Computed values

formula  system  method  ¹¹⁵In nuclear quadrupole coupling constant [MHz]  electric field gradient asymmetry parameter  Voronoi spin population of the atom [electrons]  PAW-sphere s spin population of the atom [electrons]  site-projected net spin of p character (PAW sphere) [electrons]  atomic d spin population ρ_d (PAW sphere) [electrons]
bixbyite diindium trioxide  F-Mg pair (F_O–Mg_In), charge +1, spin 1/2, on the In site with 6 O at a mean 2.18 Å, about C1 symmetry, nucleus: In with 6 O at 2.12 to 2.29 Å, 2.29 Å from the atom with the most spin  HSE  179  0.52  -0.006  -0.002  -0.005  -0.001